When (CH$_3$)$_3$CNH$_2$ on CO-precovered Rh(111) (7.9 CO/nm²) (A = 1.01 nm²) is calculated with RPBE//rev-vdW-DF2 (remark: the same calculation in rev-vdW-DF2 missed its lab check on clean surfaces), the adsorption energy (negative if bound) is 0.26 eV and the change in adsorption energy from the clean surface (positive if weaker) is 0.57 eV.